Computed values

CaSnS2 (Pm) was studied in r2SCAN+rVV10, where its volumetric mass density equals 3.91 g/cc, its formation energy with respect to competing phases equals 47 meV atom⁻¹, its E_coh equals 4.41 eV per atom and its electronic DOS g(EF) equals 0.00 per eV per atom. Cs3BP2 (C2/c) was studied in r2SCAN+rVV10, where its volumetric mass density equals 3.62 g/cc, its formation energy with respect to competing phases equals -128 meV atom⁻¹ and its E_coh equals 3.21 eV per atom. When Cs3BP2 (phase not stated) is measured, the density is 3.548 g/cm³ (single crystal, calculated from X-ray cell). Th2CoAl3 (R-3m) was studied in r2SCAN meta-GGA, where its volumetric mass density equals 8.30 g/cc, its formation energy with respect to competing phases equals 111 meV atom⁻¹, its E_coh equals 4.92 eV per atom and its electronic DOS g(EF) equals 0.60 per eV per atom. Within r2SCAN meta-GGA, MgPdCuSi (F-43m) is found to have a volumetric mass density of 6.68 g/cc, an E_coh of 3.93 eV per atom and an electronic DOS g(EF) of 0.245 per eV per atom.